With r²SCAN+rVV10, we obtain for the etch step *ZnF + *O + HF(g) + HF(g) → *ZnF-F + *O-H + HF(g), where F is shared with Zn and Zn (HF splitting its H-F bond over ZnF and O, with a second HF as the proton's relay) on fluorinated wurtzite ZnO(10-10), with 11.9 F per nm² (at a site with one Zn that starts bonded to O at 1.88, O at 1.93, O at 1.99 and F at 2.05 Å, 1.34 nm² cell) (remark: the saddle covers only a later part of the step; the saddle may be that of another motion; the surface is metastable, as it has a lower form) a Zn-F distance at the transition state (a bond that the reaction forms) of 2.64 Å, a F-H distance at the transition state (a bond that the reaction forms) of 1.31 Å, a O-H distance at the transition state (a bond that the reaction forms) of 1.00 Å, a F-H bond length at the saddle point, shorter of two broken bonds of 1.02 Å and a F-H bond length at the saddle point, longer of two broken bonds of 1.55 Å.